Computed values

At the rev-vdW-DF2 level, a 3-layer stack of MoS2 in AbA CaC AbA stacking (sites lettered from the bottom, anions in capitals, in an applied vertical field D/ε0, positive upward, atoms held fixed) (remark: not checked against measurements) shows an out-of-plane electronic polarizability per area over ε0 (slope of the potential step against the field) of 15.69 Å.
According to DFT (LDA), the AbA-CaC stacking configuration of an R-type MoSe2-on-WSe2 bilayer (sites lettered from the bottom, anions in capitals, strained to a common lattice, in an applied vertical field D/ε0, positive upward, atoms held fixed) (remark: not checked against measurements) has an out-of-plane electronic polarizability per area over ε0 (slope of the potential step against the field) of 11.24 Å.